{"compound": "bilayer WSSe with the Se–Se interface (S–W–Se/Se–W–S) and AbA BcB stacking", "system": "at +4% biaxial strain, sites lettered from the bottom, anions in capitals", "method": "HSE06 on r2SCAN+rVV10 geometries", "remark": "not checked against measurements", "valence band maximum relative to the vacuum above (at Γ) [eV]": -5.830, "share of the valence band maximum on layer 1 from the bottom [%]": 43, "share of the valence band maximum on layer 2 from the bottom [%]": 57, "conduction band minimum relative to the vacuum above (at K) [eV]": -4.744, "share of the conduction band minimum on layer 1 from the bottom [%]": 100, "share of the conduction band minimum on layer 2 from the bottom [%]": 0.00}
{"compound": "2D NbOI2 (monolayer, NbOI2 prototype)", "system": "at -2% strain along the halogen-bridged axis with the other axis held, relaxed from a polar start", "method": "LDA", "remark": "not checked against measurements; it has no polar well", "valence band maximum relative to the vacuum above [eV]": -5.432, "conduction band minimum relative to the vacuum above [eV]": -4.762}
{"compound": "CuScP2Se6 monolayer isostructural with monolayer CuInP2S6", "system": "relaxed from a polar start, dipole pointing up", "method": "r2SCAN", "remark": "not checked against measurements; another form is lower than the polar one", "valence band maximum relative to the vacuum above [eV]": -5.769, "conduction band minimum relative to the vacuum above [eV]": -3.976}
{"compound": "ZrSSe (Se-Zr-S from the top) on PtSe2 in the AbC BcA stacking", "system": "sites lettered from the bottom, anions in capitals, strained to a common lattice", "method": "LDA", "remark": "not checked against measurements", "valence band maximum relative to the vacuum above [eV]": -5.967, "conduction band minimum relative to the vacuum above [eV]": -5.463}
{"compound": "bilayer with PtS2 below and PtSSe above, AbC BaC stacking, PtSSe layered S-Pt-Se from the bottom", "system": "sites lettered from the bottom, anions in capitals, strained to a common lattice", "method": "rev-vdW-DF2 with spin-orbit coupling", "remark": "not checked against measurements", "valence band maximum relative to the vacuum above (at 0.25 of the way from Γ to K) [eV]": -5.223, "share of the valence band maximum on layer 1 from the bottom [%]": 36, "share of the valence band maximum on layer 2 from the bottom [%]": 64, "conduction band minimum relative to the vacuum above (at 0.50 of the way from Γ to M) [eV]": -4.460, "share of the conduction band minimum on layer 1 from the bottom [%]": 43, "share of the conduction band minimum on layer 2 from the bottom [%]": 57}
{"compound": "a 5-layer stack of MoSe2 in AbA CaC AbA BcB CaC stacking", "system": "sites lettered from the bottom, anions in capitals", "method": "rev-vdW-DF2", "remark": "not checked against measurements", "valence band maximum relative to the vacuum above [eV]": -5.304, "conduction band minimum relative to the vacuum above [eV]": -4.424}
{"compound": "monolayer ZrSSe on monolayer ZrSe2, S-Zr-Se from the bottom, in AbC AbC stacking", "system": "sites lettered from the bottom, anions in capitals, strained to a common lattice", "method": "r2SCAN+rVV10", "remark": "not checked against measurements", "valence band maximum relative to the vacuum above (at Γ) [eV]": -5.989, "share of the valence band maximum on layer 1 from the bottom [%]": 99, "share of the valence band maximum on layer 2 from the bottom [%]": 1, "conduction band minimum relative to the vacuum above (at M) [eV]": -5.276, "share of the conduction band minimum on layer 1 from the bottom [%]": 78, "share of the conduction band minimum on layer 2 from the bottom [%]": 22}
{"compound": "bilayer of PtSSe (Se-Pt-S from the bottom) on H-MoTe2 in AbA CbA stacking", "system": "sites lettered from the bottom, anions in capitals, strained to a common lattice", "method": "rev-vdW-DF2", "remark": "not checked against measurements", "valence band maximum relative to the vacuum above [eV]": -6.037, "conduction band minimum relative to the vacuum above [eV]": -5.059}
{"compound": "parallel CdI2-type ZnBr2 bilayer, AbC AbC stacking (sites lettered from the bottom, anions in capitals)", "system": "sites lettered from the bottom, anions in capitals", "method": "HSE06 on r2SCAN+rVV10 geometries", "remark": "not checked against measurements", "valence band maximum relative to the vacuum above (at 0.24 of the way from Γ to M) [eV]": -7.775, "share of the valence band maximum on layer 1 from the bottom [%]": 50, "share of the valence band maximum on layer 2 from the bottom [%]": 50, "conduction band minimum relative to the vacuum above (at M) [eV]": -3.036, "share of the conduction band minimum on layer 1 from the bottom [%]": 50, "share of the conduction band minimum on layer 2 from the bottom [%]": 50}
{"compound": "bilayer of BiTeI (I-Bi-Te from the bottom) on BiTeI (Te-Bi-I from the bottom) in AbC BcA stacking", "system": "sites lettered from the bottom, anions in capitals", "method": "rev-vdW-DF2", "remark": "not checked against measurements", "valence band maximum relative to the vacuum above [eV]": -5.689, "conduction band minimum relative to the vacuum above [eV]": -4.287}
{"compound": "a bilayer of ZrSSe (S-Zr-Se from the bottom) on SnSe2 in AbC AbC stacking", "system": "sites lettered from the bottom, anions in capitals, strained to a common lattice", "method": "rev-vdW-DF2 with spin-orbit coupling", "remark": "not checked against measurements", "valence band maximum relative to the vacuum above (at Γ) [eV]": -5.929, "share of the valence band maximum on layer 1 from the bottom [%]": 91, "share of the valence band maximum on layer 2 from the bottom [%]": 9, "conduction band minimum relative to the vacuum above (at M) [eV]": -5.490, "share of the conduction band minimum on layer 1 from the bottom [%]": 48, "share of the conduction band minimum on layer 2 from the bottom [%]": 52}
{"compound": "heterobilayer with HfS2 on top of polar CuBiP2S6", "system": "√3×√3 on 1×1 cells, rotated by 30°, the polar layer strained to fit, the polar layer's dipole towards HfS2, which lies on its side with the Cu", "method": "rev-vdW-DF2", "remark": "not checked against measurements", "valence band maximum relative to the vacuum above [eV]": -6.095, "conduction band minimum relative to the vacuum above [eV]": -5.353}
{"compound": "bilayer with HfS2 below and HfSSe above, AbC BaC stacking, HfSSe layered Se-Hf-S from the bottom", "system": "sites lettered from the bottom, anions in capitals, strained to a common lattice", "method": "rev-vdW-DF2", "remark": "not checked against measurements", "valence band maximum relative to the vacuum above [eV]": -5.850, "conduction band minimum relative to the vacuum above [eV]": -5.376}
{"compound": "bilayer of H-MoSeTe (Se-Mo-Te from the bottom) in AbA CbC stacking", "system": "sites lettered from the bottom, anions in capitals", "method": "rev-vdW-DF2 with spin-orbit coupling", "remark": "not checked against measurements", "valence band maximum relative to the vacuum above (at K) [eV]": -4.358, "share of the valence band maximum on layer 1 from the bottom [%]": 99, "share of the valence band maximum on layer 2 from the bottom [%]": 1, "conduction band minimum relative to the vacuum above (at K) [eV]": -3.651, "share of the conduction band minimum on layer 1 from the bottom [%]": 0.00, "share of the conduction band minimum on layer 2 from the bottom [%]": 100}
{"compound": "a bilayer of WSiGeN4 (N-Ge-N-W-N-Si-N from the bottom) on MoSi2N4 in AbBcBbA CaAbAaC stacking", "system": "sites lettered from the bottom, anions in capitals, strained to a common lattice", "method": "rev-vdW-DF2 with spin-orbit coupling", "remark": "not checked against measurements", "valence band maximum relative to the vacuum above (at Γ) [eV]": -5.015, "share of the valence band maximum on layer 1 from the bottom [%]": 94, "share of the valence band maximum on layer 2 from the bottom [%]": 6, "conduction band minimum relative to the vacuum above (at K) [eV]": -3.487, "share of the conduction band minimum on layer 1 from the bottom [%]": 100, "share of the conduction band minimum on layer 2 from the bottom [%]": 0.00}